Computed values

cubic perovskite TiBaO₃ by DFT-PBE -> relative total energy (P4mm phase taken as zero) 11.49 meV per atom